DFT results

amorphous HfO<sub>2</sub> film on amorphous InGaZn<sub>4</sub>O<sub>7</sub>, O vacancy (charge 0; 2.7 Å into the amorphous InGaZn4O7 from the interface; nearest its centre are Ga at 1.5 Å, Zn at 1.7 Å and Zn at 2.0 Å) in a stack / PBEsol on HSE06 geometries (remark: atoms' shifts narrowly missed their lab check; one small model of the interface) / initial-state contribution to the defect-induced Ga 2p binding-energy shift of an atom 1.5 Å from the defect's center 0.45 eV / initial-state contribution to the defect-induced Zn 2p binding-energy shift of an atom 1.7 Å from the defect's center 0.65 eV / initial-state ΔBE(Zn 2p) due to the defect (single atom, lower ΔBE of 2 site types 2.0 Å from defect center) 0.46 eV / defect-induced chemical shift of the zinc 2p binding energy (initial state, one atom, higher-valued of 2 environments at 2.0 Å from the defect centre) 0.56 eV / initial-state contribution to the defect-induced O 1s binding-energy shift of an atom 2.6 Å from the defect's center -0.02 eV / initial-state ΔBE(O 1s) due to the defect (single atom, lower ΔBE of 2 site types 2.7 Å from defect center) 0.05 eV